Ba6Ir2Ag (P-31m) was studied in r2SCAN meta-GGA, where its formation enthalpy equals -0.2 eV atom⁻¹.

Within r2SCAN+rVV10 shifted to the HSE06 gap, C₂H₈I₂N₄S₂ (C2/c, No. 15) is found to have a refractive index at 589 nm for light polarized at 28° to a of 1.79, a refractive index at 589 nm for light polarized along b of 2.22 and a refractive index n for 589 nm light polarised at 52° to the c axis of 2.44.

Within r2SCAN meta-GGA, Ca₂IrCuGa (Imm2, No. 44) (remark: metallic, and in good metals electrons carry most of the heat) is found to have a bulk modulus divided by modulus of rigidity of 2.18, a longitudinal wave velocity of 4.25 km s⁻¹, a transverse sound velocity of 2.27 km s⁻¹, a Debye velocity of 2.53 km s⁻¹, a T_Debye of 276 K and a minimum lattice thermal conductivity of 0.65 W/(m·K).

Zn₂CrSbO₆ (P2₁/m, No. 11) was studied in r2SCAN+U, where its μ_Cr equals 2.46 μB.